First-principles data

## Y2TeO6 (P212121)
DFT-HSE06 results
calculated band-gap energy: 5.3 eV

## Ba6Pt2PI3 (C2/m)
r²SCAN+rVV10 results
Bader partial charge averaged over Ba sites: 1.29 e
Bader partial charge averaged over Pt sites: -1.67 e
Bader partial charge averaged over P sites: -1.86 e
Bader partial charge averaged over I sites: -0.84 e

## Ca2Pd3Sb2 (C2/m)
DFT-r2SCAN results
nearest-neighbour Pd–Sb distance: 2.70 Å
nearest-neighbour Pd–Pd distance: 2.80 Å
nearest-neighbour Ca–Pd distance: 3.06 Å

## RbBaFe2Cl8 (C2/m)
r²SCAN+U+rVV10 results
Ba 5d partial density of states at the Fermi level per eV per Ba atom: 0.044
Fe 3d partial density of states at the Fermi level per eV per Fe atom: 3.50
Cl 3p partial density of states at the Fermi level per eV per Cl atom: 0.19